First-principles data

MgZn₅O₆ in P3m1, No. 156, under biaxial strain of +2% in the (0001) plane, other dimensions fixed by CHGNet 0.3.0+D3(BJ) (machine-learned potential) -> E_strained − E_unstrained 8.474 meV/atom, mean in-plane stress σ∥ (positive = tensile) 5.403 GPa
FePtPdNi in Pmmm, +0.75% biaxial strain in the (010) plane by PET-OMat-S (machine-learned potential) -> E_strained − E_unstrained 1.032 meV/atom, mean in-plane stress σ∥ (positive = tensile) 1.611 GPa
CdZn2O3 in Imm2, +1.5% biaxial strain in the (001) plane, other dimensions held by r2SCAN meta-GGA -> E_strained − E_unstrained 4.945 meV/atom, mean in-plane stress σ∥ (positive = tensile) 3.907 GPa
BaSr2Ti3O9 in P-3m1, +2% biaxial strain in the (11-20) plane by GGA-PBEsol (remark: doubtful) -> E_strained − E_unstrained 10.85 meV/atom
SnGeO₄ in Cmmm, No. 65, (001)-plane biaxial strain: +1% by GGA-PBEsol -> E_strained − E_unstrained 1.913 meV/atom, mean in-plane stress σ∥ (positive = tensile) 3.153 GPa
Li₃NbS₄ in P-43m, No. 215, (001)-plane biaxial strain: +2.25% by r2SCAN meta-GGA -> E_strained − E_unstrained 2.119 meV/atom, mean in-plane stress σ∥ (positive = tensile) 0.673 GPa
PbSn₄S₅ in I4/mmm, No. 139, +2% axial strain along [001] at fixed cross-section by MACE-MPA-0 (machine-learned potential) -> E_strained − E_unstrained 3.257 meV/atom, uniaxial normal stress (compression negative) 1.863 GPa
W₂Al in P4₂/mnm, No. 136, (110)-plane biaxial strain: -0.5% by EAM (force field) -> E_strained − E_unstrained 1.099 meV/atom, mean in-plane stress σ∥ (positive = tensile) -2.144 GPa
Cd2HfTiO6 in R3, +2% biaxial strain in the (0001) plane, other dimensions held by GGA-PBEsol -> E_strained − E_unstrained 12.99 meV/atom, mean in-plane stress σ∥ (positive = tensile) 8.555 GPa
In4GaSb5 in Imm2, +3.6% shear strain between [010] and [100] by r2SCAN meta-GGA -> E_strained − E_unstrained 2.197 meV/atom, stress in shear 0.582 GPa
InGaPSb in R3m, No. 160, (0001)-plane biaxial strain: +0.75% by MACE-MPA-0 (machine-learned potential) -> E_strained − E_unstrained 1.128 meV/atom, mean in-plane stress σ∥ (positive = tensile) 0.852 GPa
La₂Sn₂O₇ pyrochlore, under biaxial strain of -4.5% in the (001) plane, other dimensions fixed by PET-MAD-S 1.6+D3(BJ) (machine-learned potential) -> E_strained − E_unstrained 73.73 meV/atom, mean in-plane stress σ∥ (positive = tensile) -20.98 GPa